Simulation summary

PET-OMat-S (machine-learned potential) predicts that Al₄Cu₂Ni₃Pt (space group P3m1, #156) has a G_VRH of 44.70 GPa, a Hill Young's modulus E_H of 121.0 GPa, an elastic constant C11 of 200.3 GPa, an elastic constant C12 of 123.3 GPa, an elastic constant C13 of 83.96 GPa and an elastic constant C33 of 262.9 GPa.
rev-vdW-DF2 predicts that the Ga₃Cu₃Pd(0001) surface (space group P6₃/m, #176) (10.4 Å film) has a workfunction of 4.82 eV.
DFT (r2SCAN) predicts that the Pt₄CoFe₃(110) surface (space group P4/mmm, #123) (5.7 Å film) has a workfunction of 4.91 eV.
hybrid DFT (HSE06) predicts that Br on the At site (Br_At) in YLiFr₂At₆ (space group I4/mmm, #139) (1 in 18) has a calculated largest energy gap near the Fermi level of 3.484 eV and a calculated HOMO-LUMO gap of 3.484 eV.
vdW-DF-C09 predicts that neutral interstitial H (Hᵢ) in PtIr₅Hf₂ (space group Pbam, #55) (32-atom cell, from the pure elements) (remark: doubtful: it includes the strain energy of another functional's geometry) has a defect formation enthalpy ΔH_f of -0.08 eV.
DFT (r2SCAN) predicts that a neutral O interstitial in Pd5CuAl6 (space group P2/m) (24-atom cell, from the pure elements) (remark: doubtful: it includes the strain energy of another functional's geometry) has a defect formation enthalpy ΔH_f of -1.52 eV.
DFT (r2SCAN) gives the PtTa₂(101) surface (space group I4/mmm, #139) (13.7 Å film) a density of states N(E) averaged over approximately E_F ± 0.2 eV of 0.743 states/eV per atom.
hybrid DFT (HSE06) predicts that ordered CdS₀.₅Se₀.₁₂₅Te₀.₃₇₅ (space group Cm, #8) has a formation energy per atom of -0.67 eV per atom.
HSE03 gives ordered In₀.₆₂₅Ga₀.₃₇₅Te₀.₅Se₀.₅ (space group Pm, #6) a calculated largest energy gap near the Fermi level of 0.865 eV and a calculated HOMO-LUMO gap of 0.865 eV.
DFT-PBEsol predicts that Mo on the Zr site (Mo_Zr) (14-fold site) in Zr₅Si₃ (space group Fmmm, #69) (1 in 20) has a substitution energy of 0.23 eV.
r2SCAN+rVV10 gives the Ga₃Ni₄Mg(101̄0) surface (space group R3̄m, #166) (3.6 Å film) a workfunction of 4.00 eV.
MACE-MPA-0 (machine-learned potential) gives Pb on the Cu site (Pb_Cu) in stannite CCoTS (1 in 8) a substitution energy of 0.91 eV.
DFT (r2SCAN) predicts that a neutral As-site vacancy (V_As) (site 3 of 3) in ordered AlP₀.₂₅As₀.₇₅ (space group Pmn2₁, #31) (32-atom cell) has an average outward displacement of the defect's nearest neighbors of -0.249 Å and a maximum change in position of a host atom of 0.573 Å.
hybrid DFT (HSE06) predicts that Cl on the Se site (Cl_Se) in ZnPd₅Se (space group P4/mmm, #123) (1 in 4) has a substitution energy of 1.99 eV.
BEEF-vdW gives Sn₂Al₃ZnCa₃ (space group P31m, #157) a density of states N(E) averaged over approximately E_F ± 0.4 eV of 0.359 states/eV per atom.
hybrid DFT (HSE06) gives In on the Au site (In_Au) in AuBaGe (space group P6₃/mmc, #194) (1 in 8) a density of states N(E) averaged over approximately E_F ± 0.4 eV of 0.510 states/eV per atom.
DFT (LDA) predicts that the WC-type ZrSe(112̄0) surface (21.2 Å film) has a workfunction of 3.76 eV.
DFT (LDA) gives the BiAgSrSe₃(010) surface (space group P2₁/m, #11) (8.4 Å film) an ionization potential (IP) of 5.38 eV.
hybrid DFT (HSE06) predicts that a neutral Bi-on-Au antisite defect (Bi_Au) in BiAuCs₂ (space group Cmcm, #63) (32-atom cell, from the pure elements) (remark: doubtful: it includes the strain energy of another functional's geometry) has a defect formation enthalpy ΔH_f of 0.94 eV.
r2SCAN+D3(BJ) gives a nanosheet of ordered ZrS₁.₅Se₀.₅ (space group Pmn2₁, #31) (4 layers) a cleaving energy of 0.34 J m⁻².
DFT-PBEsol gives the NiTiHfSi₂(100) surface (space group I4̄m2, #119) (9.5 Å film) a workfunction of 4.08 eV.
DFT (LDA) gives a neutral Hg-on-As antisite defect (Hg_As) in ordered HgSn₀.₅Ge₀.₅As₂ (space group I4̄, #82) (32-atom cell, from the pure elements) (remark: doubtful: it includes the strain energy of another functional's geometry) a defect formation enthalpy ΔH_f of 1.09 eV.
DFT-PBEsol gives a neutral V vacancy (16-fold site) in Ti2V11 (space group R-3m) (52-atom cell, V-rich) a defect formation enthalpy ΔH_f of 4.74 eV.
DD-r2SCANH gives AlGa₂P₃ (space group P4̄m2, #115) a calculated largest energy gap near the Fermi level of 2.438 eV and a calculated HOMO-LUMO gap of 2.438 eV.